Computed values

Task: estimate the DFT (PBEsol) result for Er3TlC (Pm-3m) (on the lattice of Sc3TlC).
Answer: computed E_gap 0.00 eV

Task: estimate the rSCAN result for TiO2 (P3121) (ε_[0001] = -0.5%, uniaxial).
Answer: computed E_gap 3.78 eV
When unstrained TiO2 (phase not stated) is measured, the band gap is 3.0 eV (bulk).